Computed values

With r2SCAN+rVV10, we obtain for tricarbonyl(trimethylenemethane)ruthenium adsorbed on a full inhibitor layer of butyltrihydroxysilane (bound by Si(nBu)(OH)3 + H* → SiC4H11O2* + H2O; 2.8 per nm²), less one molecule per cell, on amorphous SiO₂ with 4.1×10¹⁴ OH/cm² (1.45 nm² cell) (remark: not checked against measurements; one patch of a glass that a learned potential made; the slab has a lower form) a molecular adsorption energy (negative if bound) of -0.66 eV.